Calculated properties

When Sc3CuO6 (space group #2) (+3% biaxial strain in the (010) plane) is calculated with HSE06, the calculated energy band gap is 1.9 eV.

When Ti5MoN6 (space group #164) is calculated with SevenNet-l3i5 (machine-learned potential), the bulk modulus K is 284 GPa.

When MgCo3Al2 (space group #123) is calculated with PBEsol, the elastic modulus C33 is 244.3 GPa, the elastic modulus C44 is 126.8 GPa, the orientationally averaged unscreened plasma frequency is 4.228 eV, the ω_p (basal plane) is 4.410 eV, the c-axis unscreened plasma energy is 3.839 eV and the (ρλ)_avg over directions is 14.13 10⁻¹⁶ Ω m².

When Cu2Ag2Zn (space group #139) is calculated with PET-OMat-S (machine-learned potential), the polycrystalline shear modulus in the Voigt-Reuss-Hill approximation is 23.90 GPa, the Young's modulus (Voigt–Reuss–Hill average) is 66.69 GPa, the elastic modulus C11 is 130.5 GPa, the elastic modulus C12 is 83.97 GPa, the elastic modulus C13 is 103.6 GPa and the elastic modulus C33 is 109.7 GPa.

We ran r2SCAN on Y2LuAlO6 (space group #148) (remark: doubtful) and found that its directionally averaged hole effective mass (harmonic mean) is 1.272 m₀.

When YIr4In (space group #216) is calculated with HSE06, the cell volume per atom is 17 Å^3/atom.

When TaNb3CN (space group #44) is calculated with PET-OMAD-S (machine-learned potential) (remark: without LO-TO splitting), the highest optical phonon frequency at Γ is 674 1/cm.

When NbVF6 (space group #139) (+1% uniaxial strain along [110]) is calculated with r2SCAN, the cell volume per atom is 16 Å^3/atom.

We ran PET-OMAD-S (machine-learned potential) on ordered Ga0.25In0.5Al0.25N (space group #82) and found that its elastic modulus C44 is 102.1 GPa, its Poisson's ratio ν_H in the Hill approximation is 0.311, its Vickers hardness (empirical model) is 10.35 GPa, its polycrystalline P-wave velocity is 6.400 km s⁻¹, its isotropic aggregate V_S is 3.351 km s⁻¹ and its Debye characteristic temperature from elastic data is 474.5 K.

We ran PBEsol on CsKAgSb (space group #40) and found that its Debye characteristic temperature from elastic data is 119.9 K.

We ran PBEsol on ordered In0.8Al0.2P0.2Sb0.8 (space group #160) and found that its cell volume per atom is 32 Å^3/atom.

When PbLa2SnO6 (space group #146) is calculated with HSE06 (remark: without LO-TO splitting), the highest optical phonon frequency at Γ is 589 1/cm.

We ran SCAN on In2Ga4N4SbAs (space group C2) (remark: doubtful: it includes the strain energy of another functional's geometry) and found that its formation energy from the elements is -0.1 eV/atom.

When Cs2Sr2BiAs (space group #99) is calculated with r2SCAN, the cell volume per atom is 46 Å^3/atom.

When LaY3Pd4O10 (space group #6) is calculated with PBEsol, the conduction-band effective mass is 1.32 m₀.

When BeCdSn2Sb3As (space group #8) is calculated with LDA, the D(E) averaged from about 0.4 eV below to about 0.4 eV above E_F is 0.138 states/eV per atom.

When TiNi2Si (space group #194) is calculated with HSE06 (remark: doubtful: it includes the strain energy of another functional's geometry), the formation energy from the elements is -0.7 eV/atom.

When MnNiPtAl (space group #216) is calculated with r2SCAN, the magnetization M is 1.2 μB/atom.

When full-Heusler NbNi2Ga is calculated with LDA, the cell volume per atom is 13 Å^3/atom.

We ran PBEsol on Cd3Sn (space group P4/mmm) (on the lattice of In3Sn) and found that its mean nearest-neighbour distance is 3.313 Å and its mean bond length between the Cd site and its 12 nearest neighbours is 3.316 Å.

When ordered AgCl0.75Br0.25 (space group #121) is calculated with PBEsol, the formation energy from the elements is -0.4 eV/atom.

In experiments on CuGaSe2 (chalcopyrite, I-42d), the band gap is 1.7 eV. When CuGaSe2 (space group #115) is calculated with GW (G0W0@r2SCAN), the calculated energy band gap is 0.5 eV.

We ran r2SCAN on Sr3TaVO8 (space group #160) (remark: doubtful) and found that its directionally averaged hole effective mass (harmonic mean) is 2.555 m₀.

When Ti2V3Pd (space group R-3m) is calculated with r2SCAN, the cell volume per atom is 15 Å^3/atom.